{"formula": "[Pd(C₂H₈N₂)₂]²⁺ in aqueous solution", "case": "square planar, singlet, ligand bound by 4 amine N; ligand, in any protonation state: ethylenediamine", "xc": "B3LYP-D4/C-PCM with no outer waters", "distance from the Pd center to the coordinated amine nitrogen [Å]": 2.067}